First-principles data

Task: estimate the r2SCAN result for SnRh2 (space group Pnma).
Answer: absorption of a small sphere in water (400 to 700 nm) 17 μm²/μm³ and absorption of a small sphere in water (700 to 1350 nm) 3.6 μm²/μm³

Q: What does r2SCAN give for Sn4Ga3MgBa2 (space group P-4m2)?
A: The absorption of a small sphere in water (400 to 700 nm) is 12 μm²/μm³ and the absorption of a small sphere in water (700 to 1350 nm) is 4.9 μm²/μm³.

Task: estimate the r2SCAN result for ZnAu5Y6 (space group Cmmm).
Answer: absorption of a small sphere in water (400 to 700 nm) 27 μm²/μm³ and absorption of a small sphere in water (700 to 1350 nm) 7.7 μm²/μm³

Q: What does r2SCAN give for Cu2Pt7Ca3 (space group R-3m)?
A: The absorption of a small sphere in water (400 to 700 nm) is 18 μm²/μm³ and the absorption of a small sphere in water (700 to 1350 nm) is 3.9 μm²/μm³.

Q: What does r2SCAN give for BiY6P3Se2 (space group C2/m)?
A: The absorption of a small sphere in water (400 to 700 nm) is 10 μm²/μm³ and the absorption of a small sphere in water (700 to 1350 nm) is 13 μm²/μm³.

Q: What does r2SCAN give for Zn15Ir (space group P-6m2)?
A: The absorption of a small sphere in water (400 to 700 nm) is 9.1 μm²/μm³ and the absorption of a small sphere in water (700 to 1350 nm) is 3.7 μm²/μm³.

Q: What does r2SCAN give for Pd9Te4 (space group P21/c)?
A: The absorption of a small sphere in water (400 to 700 nm) is 21 μm²/μm³ and the absorption of a small sphere in water (700 to 1350 nm) is 4.5 μm²/μm³.

Q: What does r2SCAN give for FeB-type hafnium monosilicide?
A: The absorption of a small sphere in water (400 to 700 nm) is 14 μm²/μm³ and the absorption of a small sphere in water (700 to 1350 nm) is 4.7 μm²/μm³.

Q: What does r2SCAN give for Pd2DyGe2 (space group I4/mmm)?
A: The absorption of a small sphere in water (400 to 700 nm) is 24 μm²/μm³ and the absorption of a small sphere in water (700 to 1350 nm) is 6.5 μm²/μm³.

Task: estimate the r2SCAN result for Mo3Dy2Si4 (space group P2_1/c).
Answer: absorption of a small sphere in water (400 to 700 nm) 12 μm²/μm³ and absorption of a small sphere in water (700 to 1350 nm) 4.9 μm²/μm³

Q: What does r2SCAN give for Sn2AuMg8 (space group Immm)?
A: The absorption of a small sphere in water (400 to 700 nm) is 7.6 μm²/μm³ and the absorption of a small sphere in water (700 to 1350 nm) is 2.8 μm²/μm³.

Task: estimate the r2SCAN result for Al4Pd2YSr (space group Amm2).
Answer: absorption of a small sphere in water (400 to 700 nm) 20 μm²/μm³ and absorption of a small sphere in water (700 to 1350 nm) 7.0 μm²/μm³